DFT results

bare Ru(0001), (dimethylamino)dimethyl(octyl)silane adsorbed, 1.57 nm² cell by r2SCAN+rVV10 (remark: crowded by its periodic images) → closest approach of the molecule's N to any surface Ru atom 2.34 Å, percentage elongation of the most stretched Si-N bond of the adsorbate 5 %, Bader charge of the adsorbate -0.01 e